Simulation summary

Formula & Symmetry & Case & Method & Remark & Surface energy γ [J m-2] \\
\hline
tetragonal YZnSn₂ & P4/nmm, no. 129 & (100) face, 4.3 Å thick layer & HSE & doubtful: it includes the strain energy of another functional's geometry & 0.91 \\
tetragonal MgCd₄O₅ & I4/mmm, no. 139 & (110) face, 9.3 Å thick layer & HSE03 & doubtful: it includes the strain energy of another functional's geometry & 0.55 \\
Co7Ge3 & C2/m & (110) surface, 14.3 Å film & GGA-PBEsol & - & 2.33 \\
orthorhombic VCr₃ & Cmcm, no. 63 & (001) face, 6.0 Å thick layer & optPBE-vdW & doubtful: it includes the strain energy of another functional's geometry & 3.28 \\
monoclinic CoFe₂Se₄ & C2/m, no. 12 & (010) face, 8.7 Å thick layer & BEEF-vdW & doubtful: it includes the strain energy of another functional's geometry & 0.54 \\
Sc5GeS4 & I4/m & (100) surface, 8.2 Å film & r²SCAN & - & 0.99 \\
cubic NbCoCuIn & F4̄3m, no. 216 & (110) face, 6.5 Å thick layer & MACE-MPA-0 (machine-learned potential) & - & 1.44 \\
monoclinic SrSeO₃ & P2₁/m, no. 11 & (001) face, 6.2 Å thick layer & WC & doubtful: it includes the strain energy of another functional's geometry & 0.33 \\